Simulation summary

When Zr$_6$CuAuAl$_4$ (space group I4/mmm) is calculated with DFT (r2SCAN), the elastic constant C$_{33}$ is 169.3 GPa, the elastic constant C$_{44}$ is 89.94 GPa, the polycrystalline Poisson's ratio ν (Hill average) is 0.295, the polycrystalline longitudinal elastic wave velocity v$_l$ is 5.281 km/s, the polycrystalline transverse sound velocity is 2.848 km/s and the Debye temperature from elastic constants is 355.6 K.
We ran vdW-DF-C09 on Ta2Mn3Al (space group P4/mmm) and found that its net spin moment is 0.35 Bohr magnetons per atom.
We ran DFT-LDA on monoclinic tantalum ditelluride (space group C2/m) (under 1.5 GPa pressure) and found that its electronic density of states near the Fermi level (within about 0.2 eV) is 0.379 states/eV per atom.
When Ba2AuO2Br (space group R-3m) is calculated with DFT (PBEsol), the bulk modulus is 45 GPa.
When CoNiFeCu (space group Pmm2) is calculated with DFT (PBEsol), the a-axis lattice constant is 2.458 Å, the lattice parameter b is 8.039 Å, the c-axis length is 4.370 Å, the crystal density is 9.116 g/cm^3, the mean NN distance is 2.447 Å and the shortest bond length from Cu to its first coordination sphere is 2.445 Å.
When ST12 germanium (+1% (001) biaxial strain) is calculated with DFT (r2SCAN), the hole effective mass m$_h$* harmonically averaged over directions is 0.286 m₀. In the lab, unstrained Ge (Fd-3m) shows a hole mass of 0.34 m_e (298 K, density-of-states).
When Pd$_2$AsTe (space group P-6m2) is calculated with hybrid DFT (HSE06), the E$_f$ is -0.40 eV atom⁻¹.
We ran DFT (PBEsol) on ScAs (space group P63/mmc) (on the lattice of ScSb) and found that its elastic constant C$_{13}$ is 5.29 GPa, its elastic constant C$_{33}$ is 116.8 GPa, its elastic constant C$_{44}$ is 32.95 GPa, its polycrystalline Poisson's ratio ν (Hill average) is 0.124, its polycrystalline longitudinal elastic wave velocity v$_l$ is 4.576 km/s and its polycrystalline transverse sound velocity is 2.997 km/s.
When NaNCO (space group R3m) (+2.4% (0001) biaxial strain) is calculated with GW (G0W0 from PBE), the calculated direct gap E$_g$,dir is 7.826 eV.
When RuN$_3$O$_3$Cl (space group P6$_3$mc) is calculated with DFT-LDA (remark: doubtful: it includes the strain energy of another functional's geometry), the E$_f$ is -0.39 eV atom⁻¹.
When Co$_7$Ga (space group I4/mmm) is calculated with DFT (r2SCAN) (remark: doubtful), the min. optical phonon freq. at Γ (imag. as negative) is 149.2 1/cm.
When α-cristobalite-like carbon dioxide is calculated with hybrid DFT (HSE06), the calculated direct gap E$_g$,dir is 9.001 eV.